1. an isolated pair of neutral Na and In atoms, lowest electronic state found, relative to the separate atoms: scalar-relativistic Hartree-Fock (remark: not checked against measurements) interaction energy (0.5 Å apart) 1055.1 eV, interaction energy (0.6 Å apart) 600.4 eV, interaction energy (0.7 Å apart) 365.6 eV, interaction energy (0.8 Å apart) 235.7 eV, interaction energy (0.9 Å apart) 154.4 eV, interaction energy (1 Å apart) 99.04 eV
2. isolated neutral Ti–Os diatomic system, lowest electronic state found, relative to the separated-atom limit: scalar-relativistic r2SCAN (remark: not checked against measurements; r2SCAN's free Ti atom has a configuration that isn't the lowest in CCSD(T); lacks spin-orbit coupling, which matters here) interaction energy (1.6 Å apart) -2.130 eV, interaction energy (1.8 Å apart) -4.936 eV
3. an isolated pair of neutral Ni and Kr atoms, lowest electronic state found, relative to the separate atoms: scalar-relativistic Hartree-Fock (remark: not checked against measurements) interaction energy (2 Å apart) 3.629 eV, interaction energy (2.2 Å apart) 2.229 eV, interaction energy (2.4 Å apart) 1.442 eV, interaction energy (2.6 Å apart) 0.959 eV, interaction energy (2.8 Å apart) 0.643 eV
4. isolated neutral Na–Ba diatomic system, lowest electronic state found, relative to the separated-atom limit: scalar-relativistic ωB97M-V (remark: not checked against measurements) interaction energy (1.1 Å apart) 75.59 eV, interaction energy (1.2 Å apart) 54.14 eV, interaction energy (1.3 Å apart) 39.57 eV, interaction energy (1.4 Å apart) 29.17 eV, interaction energy (1.5 Å apart) 21.56 eV, interaction energy (1.6 Å apart) 15.86 eV